DFT results

C7 Ge1 Si7 W1 (Cm), middle pair; DFT-r2SCAN (remark: doubtful: the cells may differ in a second way, such as a distortion that only some of them made, so their differences needn't come from the stated change); interaction energy of the pair (negative for attraction) -1.296 eV
Cl6 Rb1 W1 (R3̄m), (112̄0) face, 9.5 Å film; DFT-r2SCAN; work function 5.27 eV
Cu1 Rh1 Ti1 (I4mm); DFT-PBEsol (remark: doubtful: the cell is unstable against strain in DFT); elastic constant C11 203.3 GPa; elastic constant C12 220.3 GPa; elastic constant C13 144.1 GPa; elastic constant C33 290.8 GPa; elastic constant C44 85.79 GPa
Ba2LiAg3In3Ge (P-4m2); DFT-PBEsol; volume 25.2 Å³ per atom
BaCaCdSb2 (Cmc21), neutral Sb-on-Cd antisite, 30-atom cell, from the pure elements; DFT-r2SCAN; defect formation energy 1.80 eV
Ca1 Sn2 (R3̄m), (112̄0) face, 6.6 Å film; DFT (LDA) (remark: doubtful: it includes the strain energy of another functional's geometry); surface energy 0.87 J/m²
H4 Pt1 Sr2 (I4/mmm), neutral H vacancy (1-fold site), 35-atom cell; DFT (LDA); net spin moment of the cell 1 μB; largest spin moment on one atom 0.384 μB
Pt4 S3 Se4 Te1 (P1); r²SCAN+D3(BJ); calculated gap between filled and empty levels 0.000 eV
In1 Pd2 Rh1 Sn2 Y3 (Amm2), (010) face, 19.9 Å film; vdW-DF-cx; calculated band gap 0.00 eV
Cl1 Se2 (C2/m), Sb-for-Se substitution (3-fold site), 1 in 24; HSE06+D3(BJ) (remark: doubtful: it includes the strain energy of another functional's geometry); substitution energy -0.36 eV
Bi1 Ga1 Sb1 Ti3 Zr3 (P6̄); DFT-r2SCAN; density of states within about 0.4 eV of the Fermi level 0.486 states/eV per atom; energy of mixing from Zr3Ti3GaSb2 and Zr3Ti3GaBi2 in the P-62m structure 1.278 meV/atom
Mo3Ga3B (Imm2); DFT-r2SCAN (remark: doubtful: the cell and its end members may not have kept one structure); energy of mixing from Mo3B4 and Mo3Ga4 in the Immm structure 246.2 meV/atom
H2 S2 Sr1 (P3̄m1), nanosheet, 2 layers; r²SCAN+D3(BJ); electron affinity 1.30 eV
Pt2 Se5 Ta2 Te3 (P3m1), P-for-Se substitution (site 5 of 5), 1 in 20; r²SCAN+D3(BJ); substitution energy 0.51 eV
Ag4 Zn1 (C2/m); MACE-MPA-0 (machine-learned potential); bulk modulus 79 GPa
Ge3 Mo4 V1 (I4/mcm), (101) face, 4.3 Å film; DFT-r2SCAN; mean distance to the nearest neighbour 2.514 Å; distance between the film's outermost nuclei 3.017 Å; shortest distance between two atoms 2.382 Å
Ga1 La1 Pd1 (P6̄m2), Pt-for-Pd substitution, 5.56% Pt; DFT-PBEsol; density of states within about 0.4 eV of the Fermi level 0.779 states/eV per atom
C2 Ga1 Ge1 Hf4 (P6̄m2); DFT-r2SCAN; density of states within about 0.2 eV of the Fermi level 0.322 states/eV per atom
Cu1 La2 Pd1 (Amm2), (010) face, 3.9 Å film; DFT-PBEsol; density of states within about 0.2 eV of the Fermi level 1.253 states/eV per atom
Pd6 Sb3 Y2 (P6̄2m); DFT-HSE06; calculated band gap 0.00 eV
Nb5 Si3 (P6₃/mcm); PBEsol+DMFT; largest lasting moment of a d shell in the paramagnet 0.146 μB; largest instantaneous moment of a d shell 1.744 μB
Ag3 Au4 Pd1 (I4/mmm), (100) face, 4.0 Å film; DFT-r2SCAN; density of states within about 0.2 eV of the Fermi level 0.247 states/eV per atom
Ca1 Fe1 O5 Sb1 (C2/c), Ni-for-Fe substitution, 1 in 4; DFT-HSE06; substitution energy 2.12 eV
Cr5Ir (P4/mmm), (110) surface, 6.0 Å film; DFT-PBEsol (remark: doubtful); density of states within about 0.2 eV of the Fermi level 1.207 states/eV per atom; spin polarisation near the Fermi level 17.64 %; largest spin moment on one atom 1.568 μB
Ag5 Pd4 Sn3 (P3m1), Cd-for-Ag substitution (site 2 of 5), 1 in 20; r²SCAN+D3(BJ)-ATM+SOC; density of states within about 0.4 eV of the Fermi level 0.361 states/eV per atom
O3 Re1 (P6/mmm), (101̄0) face, 9.3 Å film; DFT-r2SCAN; surface energy 1.13 J/m²
CoGa4Al (I4/mcm), neutral Co vacancy, 24-atom cell, from the pure elements; DFT-r2SCAN; defect formation energy 1.75 eV
Nb3 Te2 (I4/mmm), neutral Nb vacancy (9-fold site), 25-atom cell; r²SCAN+D3(BJ); mean outward shift of the defect site's first shell of neighbours -0.033 Å; largest shift of a host atom 0.065 Å
ScSbSe3 (P21/m); rVV10; lowest optical phonon at the zone centre (negative if imaginary) 48.69 cm⁻¹
Fe6 Si1 (R3̄m), Co-for-Fe substitution (next to 8 Fe), 1 in 24; DFT-r2SCAN; density of states within about 0.4 eV of the Fermi level 0.577 states/eV per atom; spin polarisation near the Fermi level -36.66 %; net spin moment of the cell 58.82 μB; largest spin moment on one atom 2.736 μB
As3 Sc4 Te1 (Cmmm), I-for-Te substitution, 1 in 4; OFR2; density of states within about 0.4 eV of the Fermi level 0.343 states/eV per atom
Au1 Pt2 (I4/mmm), (100) face, 7.0 Å film; DFT-PBEsol; surface energy 1.87 J/m²